Calculated properties

At the ωB97M-V//ωB97X-D3(BJ) level, the dissociative attachment of a free electron to SiCl₂I (gas phase, products SiClI⁻ and Cl) (remark: not checked against measurements) shows a thermodynamic threshold energy at 0 K of 1.38 eV.

According to rev-vdW-DF2, the reaction Cu(hfac)2* → Cu(hfac)* + hfac* on Al-terminated θ-CuAl2(001) precovered with 3.8 CH3 per nm² (1.83 nm² cell, hfac: hexafluoroacetylacetonate) (remark: this method missed its lab check on clean surfaces' barriers; the saddle has no imaginary mode on a rigid slab; the surface itself rearranges; the search may have missed a lower arrangement of the layer; it binds differently on the clean surface) has an E_TS(covered) − E_TS(clean), both relative to the gas phase of 0.25 eV.

According to LAK on r2SCAN geometries, an O atom (bonded to 4 Zn at 1.91 to 2.02 Å) (the lower in coupling of 2 such) in amorphous Ga-Zn-O with Ga:Zn = 1:5 (sample 2, generated by quenching, no defect introduced) (remark: such values missed their lab check; a learned potential made the glass) has a ¹⁷O C_Q of -1.79 MHz.

According to PBE0-D3(BJ)/SMD//B3LYP-D4, the reaction of S(O)₂(OH)(OOH) with SiH(SiH₃)₃ in water to give H₂SO₄ and SiH(SiH₃)₂(OSiH₃) (1 M undissociated species in pure water, implicit solvent only) (remark: checked against only a few measurements) has a ΔG_rxn at 25 °C of -473.7 kJ mol⁻¹.

According to ωB97M-V//ωB97X-D3(BJ), the gas-phase dissociation Ru(C6H6)(cod)⁺ → Ru(cod) + C6H6⁺ (cod: 1,5-cyclooctadiene) (remark: not checked against measurements) has a ΔE of dissociation at 0 K of 5.52 eV.

According to r2SCAN ΔSCF on r2SCAN+rVV10 geometries, an F atom (bonded to C) of intact adsorbed CF2 on bare Ru(0001) slab (adsorbed at an areal density of 0.99/nm²) (remark: not checked against measurements) has a F 1s binding energy shift relative to F bonded to C in gas-phase CF₂ (work function of the adsorbate-free surface added) of -4.92 eV, an initial-state term of ΔE_B(F 1s) relative to F attached to C in CF₂ gas, after adding the work function Φ of the adsorbate-free surface of -1.25 eV and a final-state term of ΔBE(F 1s) vs. F bonded to C in gas-phase CF₂, after adding the work function Φ of the adsorbate-free surface of -3.67 eV.

At the r2SCAN-D4//ωB97X-D3(BJ) level, the gas-phase dissociation LaCl → La + Cl (remark: not checked against measurements; includes a large, rough spin-orbit shift; a ground state's spin is unsure; an atom's spin-orbit lowering may be too small) shows a bond dissociation energy at 0 K of 5.11 eV.

At the HSE06 ΔSCF on r2SCAN+rVV10 geometries level, an N atom (bonded to 2 C and Zr, and to Al of the surface; one of 3 alike) of intact adsorbed Zr(NEtMe)4 on clean α-Al₂O₃(0001) slab (adsorbed at an areal density of 0.73/nm²) (remark: not checked against measurements) shows a ΔBE(N 1s) vs. N bonded to 2 C and Zr in Zr(NEtMe)4(g) of 0.85 eV.

According to DFT (r2SCAN), P_Si at the Si core of the basal-plane 30° Shockley partial dislocation in hexagonal carborundum (P6₃mc, hexagonal) (4H polytype, Burgers vector 1/3⟨1-100⟩, line along ⟨11-20⟩, glide plane (0001), core structure: glide set, with its core atoms paired along the line, one defect per 12.3 Å of line) (remark: this method missed its lab check in Si) has a defect–dislocation interaction energy, attraction counted as positive, Fermi energy 0.44 eV above the valence band edge of 0.77 eV and a defect–dislocation interaction energy, attraction counted as positive, Fermi energy 2.44 eV above the valence band edge of 0.77 eV.

At the ωB97M(2) with measured sublimation enthalpies and rev-vdW-DF2's formation energy of the solid level, the reaction CoCp(CO)2(g) + 4 SiH3Cl(g) → CoSi2(s) + 2 SiCl2(g) + 5/2 C2H2(g) + 2 CO(g) + 6 H2(g) (remark: the same calculation in ωB97M-V missed its lab check) shows an enthalpy of reaction at 298 K of 8.77 eV.

According to scalar-relativistic r2SCAN, a two-atom system of uncharged Co and Au in free space (most stable electronic state found within the spin-unrestricted approach) has a net number of unpaired electrons at 0.8 Å of 0.00, a net number of unpaired electrons at 0.9 Å of 0.00, a net number of unpaired electrons at 1 Å of 2, a net number of unpaired electrons at 1.2 Å of 4, a net number of unpaired electrons at 1.3 Å of 2 and a net number of unpaired electrons at 1.6 Å of 2.

According to transition-state theory on rev-vdW-DF2//r2SCAN+rVV10, the reaction N-H* + N-SiH2Cl* → (N)2SiH2* + HCl (later ligand exchange; following N-H* + SiH2Cl2 → N-SiH2Cl* + HCl; the grafted Si is bonded to one NH of the surface) on beta-Si₃N₄ (0001) surface, 6.0 NH₂/nm² + 6.0 NH/nm² (surface supercell of 1.50 nm²) (remark: r2SCAN+rVV10 missed its lab check on barriers; may be largely strain; the products lie above the transition state) has a log k (base 10, s⁻¹), 100 °C of -10.8, a log k (base 10, s⁻¹), 200 °C of -6.0, a log k (base 10, s⁻¹), 300 °C of -2.9 and a log k (base 10, s⁻¹), 400 °C of -0.7.